DFT results

Formula & Case & Theory & Remark & ΔE_B(Zn 2p) with respect to the pristine-film Zn average [eV] \\
\hline
indium zinc oxide (amorphous, 1 In per 2 Zn) & Zn atom (with a share of the trapped electrons; neighbours O at 1.92, 1.98 and 2.34 Å; nearest metal Zn at 2.51 Å; 1.62 Å from the defect) at an O vacancy (charge 0; the missing O was bonded to 2 In and 2 Zn; nearest metals Zn at 1.5 Å, Zn at 1.6 Å, In at 2.3 Å, In at 2.6 Å and Zn at 2.9 Å) & LAK ΔSCF on r2SCAN geometries & not checked against measurements; a learned potential made the glass & 0.07 \\
gallium zinc oxide (amorphous, 1 Ga per 5 Zn) & Zn atom (with a share of the trapped electrons; neighbours O at 1.89 and 1.93 Å; nearest metal Ga at 2.45 Å; 1.57 Å from the defect) at an O vacancy (charge 0; the missing O was bonded to 1 Ga and 2 Zn; nearest metals Zn at 1.6 Å, Zn at 1.6 Å, Ga at 1.6 Å, Zn at 3.2 Å and Zn at 3.4 Å) & r2SCAN ΔSCF & not checked against measurements; a learned potential made the glass & 0.39 \\